Crystal; System; Method; Remark; Zr 3d5/2 chemical shift referenced to the substrate's own Zr 3d5/2 line [eV]; Zr 3d5/2 initial-state shift vs. the substrate line [eV]; Zr 3d5/2 final-state shift vs. the substrate line [eV]
clean (1̄11)-oriented monoclinic ZrO₂ surface; "surface Zr atom (bonded to 6 O, and to N of the adsorbate; 1.3 Å below the adsorbate-free surface's top heavy atom) beside intact adsorbed SiH2(NEt2)2, coverage 0.75 per nm²"; r2SCAN ΔSCF on r2SCAN+rVV10 geometries; "its lab check passed, but had no case like this; less sure for a transition metal in a compound"; 0.15; 0.19; -0.04